{"compound": "α-cristobalite SiO2(101) with OSiMe3 and OH coverages of 2.4 and 2.4 nm⁻²", "system": "Br atom (bonded to Ti; one of 4 alike) of intact adsorbed TiBr4, surface coverage 0.61 nm⁻²", "method": "HSE06 ΔSCF on r2SCAN+rVV10 geometries", "remark": "not checked against measurements; one of several forms of this termination", "Br 3d5/2 XPS chemical shift referenced to the Br atom bonded to Ti in the free TiBr4 molecule [eV]": -1.93}
{"compound": "hydroxylated α-Al2O3(0001) surface with 15.3 bridging OH groups per nm²", "system": "Br atom (in AlBr; bonded to Al) of the adsorbed product of the step O-H* + O-AlBr2* → (O)2AlBr* + HBr (earlier: AlBr3 monomer binds at O-H and loses Br as HBr), surface coverage 0.73 nm⁻²", "method": "PBEsol ΔSCF on r2SCAN+rVV10 geometries", "remark": "not checked against measurements; the product may have lower forms", "Br 3d5/2 XPS chemical shift referenced to the Br atom bonded to Al in the free AlBr3 molecule [eV]": -3.17}